- Cd3 Mg2 S3 Se2 (R3m), biaxially strained by -1.5% in the (0001) plane: HSE06 hybrid DFT out-of-plane strain normal to (0001) 1.208 %